DFT results

- orthorhombic Ba4Ni (No. 43): r2SCAN meta-GGA electronic DOS in a window of about ±0.2 eV centered on the Fermi energy 0.825 states/eV per atom
- tetragonal Y2SiCrO8 (No. 82), at 6 GPa: r2SCAN meta-GGA median optical excitation energy 5.001 eV
- tetragonal Mg4MnPd5 (No. 123): r2SCAN meta-GGA (remark: not the ground state) spin polarization near the Fermi level -5.82 %, maximum spin magnetic moment on a single atom 4.248 μ_B
- rhombohedral La6IrO12 (No. 148): DFT-LDA volume per atom 15.3 Å³/atom
- tetragonal Cs2InF5 (No. 123), +1.5% biaxial strain in the (001) plane: DFT (PBEsol) energy difference ΔE with respect to the unstrained lattice 0.911 meV per atom, ⟨σ∥⟩ (tension positive) 0.462 GPa
- orthorhombic BaSrPt2Sn6 (No. 38): WC (remark: doubtful) electronic DOS in a window of about ±0.2 eV centered on the Fermi energy 0.413 states/eV per atom
- tetragonal Ba5As2OSe (No. 123), on the lattice of Ba5Sb2OSe: MACE-MPA-0 (machine-learned potential) elastic stiffness coefficient c44 15.28 GPa, νH 0.230, longitudinal acoustic velocity (polycrystalline average) 3.212 km s⁻¹, transverse sound velocity vt of the polycrystalline aggregate 1.901 km s⁻¹, ΘD (elastic) 186.4 K
- rhombohedral Fe2Co2Ga (No. 166): DFT-LDA bulk modulus K 230 GPa
- tetragonal In4GaAs5 (No. 82): DFT (PBEsol) volume per atom 27.0 Å³/atom
- monoclinic HfNiGe (No. 11): r2SCAN meta-GGA minimum distance from Ni to any other atom 2.396 Å
- trigonal WV4C5 (No. 156): r2SCAN meta-GGA formation energy -0.10 eV per atom
- C5FeO5 (C2/c): rVV10 calculated band gap 3.35 eV
- infinite-layer nickelate GdNiO2: AM05+U volume per atom 11.6 Å³/atom
- Hf2Ta7C6 (P1): DFT (PBEsol) formation energy -0.75 eV per atom
- CdHgTiSe4 (I-4): TM calculated band gap 0.96 eV
- cubic Y3SiN (No. 221): DFT (PBEsol) theoretical density 5.125 g/cm3, average nearest-neighbour interatomic distance 2.514 Å, lattice parameter a 4.643 Å, average of the 12 shortest interatomic distances from the Si site 3.283 Å